Calculated properties

gallium mononitride, (Ca<sub>Ga</sub> + V<sub>Ga</sub>) complex, spin-polarized, total moment 2 μB at charge state -2 and 1 μB at charge state -3; DD-r2SCAN (remark: one charge is never the lowest (negative U); the pair isn't bound at some charges; such values missed their lab check); vertical optical emission energy, conduction band to defect, charge -2 before capture 0.70 eV; vertical electron photoionization energy of the defect in charge state -3 1.92 eV; E<sub>em</sub>^vert (h⁺ capture, initial q = -3) 1.77 eV; vertical photoionisation energy for hole release from charge state -2 2.99 eV
atomic I adsorbed on Al/Ir-terminated IrAl(110) precovered with 7.8 Cl per nm², 1.02 nm² cell; RPBE//rev-vdW-DF2 (remark: the same calculation in rev-vdW-DF2 missed its lab check on clean surfaces; the layer rearranges into a higher form than its reference, and a lower one may exist); adsorption energy E<sub>ads</sub> (negative = bound) -0.49 eV; shift in adsorption energy vs. the clean surface (positive if weaker) 1.84 eV
a-InGaZnO (In:Ga:Zn = 3:2:1), O atom (neighbours Ga at 1.86 Å (which has 5 O), Ga at 1.90 Å (5 O), In at 2.27 Å (6 O)), quenched sample no. 8, free of defects, convolved with a 1 eV broadening function, energies calibrated on the observed peak of ZnO; LAK with a full core hole on r2SCAN geometries (remark: such values missed their lab check; a learned potential made the glass); E<sub>onset</sub> (O K-edge, σ = 0.25 Mb) 531.74 eV; O K-edge absorption centroid position in the 528–548 eV window 538.93 eV; X-ray absorption peak energy E<sub>p</sub> (O K edge, 1st of 3 peaks) 533.8 eV; photon energy of O K-edge absorption peak 2 of 3 535.5 eV; position of the 3rd of 3 oxygen K-edge X-ray absorption peaks 537.6 eV
Ga-Zn-O in the amorphous phase (Ga:Zn at. ratio 1:1), Ga atom (bonded to 4 O; 1.83 Å from the defect) at an O vacancy (charge +2; the missing O was bonded to 3 Ga; nearest metals Ga at 1.8 Å, Ga at 1.8 Å, Ga at 2.3 Å, Zn at 3.3 Å and Zn at 3.4 Å); LAK on r2SCAN geometries (remark: such values missed their lab check; a learned potential made the glass; includes a lasting rearrangement of the glass); ⁷¹Ga quadrupole coupling constant (C_Q) 21.2 MHz
a-InGaZnO (In:Ga:Zn = 3:1:2), Zn atom (with a share of the trapped electrons; neighbours O at 1.90, 2.08 and 2.35 Å; nearest metal Ga at 2.42 Å; 2.07 Å from the defect) at an O vacancy holding one H (charge -1; as H on metal; the missing O was bonded to 1 In, 1 Ga and 2 Zn; nearest metals Ga at 2.0 Å, Zn at 2.1 Å, Zn at 2.1 Å, In at 2.5 Å and Ga at 3.3 Å); DFT (r2SCAN) (remark: a learned potential made the glass; it may ionize in a larger cell; metals trap two of the electrons, and in HSE06 such forms are almost never as stable as charge +1); additional s electron count in the atom's sphere compared with its defect-free value 0.11
asymmetric 37° grain boundary (-3 1 5)/(7 -3 -8) in L10 TiAl; DFT-PBEsol (remark: not checked against measurements; sensitive to the k-points); grain boundary energy 1.3 J/m²
Ga at the Σ9 (221)[1-10] symmetric tilt grain boundary in bcc Mo, substituting for Mo 1.8 Å from the boundary plane, one solute atom per 0.89 nm²; DFT (r2SCAN) (remark: this method missed its lab check); solute binding energy relative to a substitutional site in bulk Mo, negative if bound -0.48 eV
the reaction 3 MoBr4(g) + 13 SiCl4(g) + 8 H2(g) → Mo3Si(s) + 12 SiBrCl3(g) + 16 HCl(g); rev-vdW-DF2 (remark: this method missed its lab check, putting depositions too far uphill); electronic energy change of the reaction, ΔE 4.76 eV; ΔG<sub>rxn</sub> (200 °C, each gas at 1 bar) 1.50 eV; ΔG<sub>rxn</sub> (300 °C, each gas at 1 bar) 0.81 eV; ΔG<sub>rxn</sub> (400 °C, each gas at 1 bar) 0.12 eV